Computed values

At the r2SCAN + one-dimensional multiphonon theory with HSE06 coupling level, Ag on Zr's site in monoclinic ZrO2 in P21/c (net spin 1 μB at charge 0 and 0 μB at charge -1) (remark: one charge is never the lowest (negative U); the same atoms are lower as another defect; the host also self-traps holes; from an extrapolated curve; such values missed their lab check badly, and real capture can be far faster) shows a direct multiphonon hole capture cross-section at 300 K, charge state -1 of 5.7e-16 cm².
According to r2SCAN+rVV10, the RuAl(110) surface carrying 12.0 adsorbed chlorine atoms per nm², with no adsorbates beforehand (1.00 nm² cell) (remark: a rebuilt layer, which a real surface needn't reach; from a provisional projection; r2SCAN+rVV10's magnetism here may be an artefact) has an average Cl–Ru ICOHP of added Cl atoms bonded to 1 Al and 1 Ru of -1.68 eV, a mean Cl–Ru ICOBI bond order of added Cl atoms bonded to 1 Al and 1 Ru of 0.26, a mean Cl-Al ICOHP for added Cl bonded to 1 Al and 1 Ru of -5.60 eV and a mean ICOBI bond order per Cl–Al bond for added Cl bonded to 1 Al and 1 Ru of 0.64.